Simulation summary

clean Ru(0001), surface Ru atom (bonded to H and 9 Ru, and to Si of the adsorbate; 0.1 Å above the adsorbate-free surface's top heavy atom; one of 3 alike) beside reacted SiH3(NiPr2) (split into C6H14NSi (on Ru) and 3 × H (on Ru)), coverage 0.99 per nm² by PBEsol ΔSCF on r²SCAN+rVV10 geometries (remark: its lab check passed, but had no case like this; other products may be lower) -> Ru 3d5/2 core-level binding energy relative to E_F (calibrated against one experimental peak) 279.62 eV, Ru 3d5/2 CLS relative to the substrate component -0.37 eV
clean (110)-oriented RuAl surface, surface Ru atom (bonded to 6 Al and 4 Ru, and to Si of the adsorbate; 0.1 Å above the adsorbate-free surface's top heavy atom) beside reacted SiH2 (split into SiH (on Ru) and H (on Ru)), coverage 1.00 per nm² by RPBE ΔSCF on r²SCAN+rVV10 geometries (remark: its lab check passed, but had no case like this; its calibration, in a metal, may not carry over; other products may be lower) -> Ru 3d5/2 core-level binding energy relative to E_F (calibrated against one experimental peak) 278.91 eV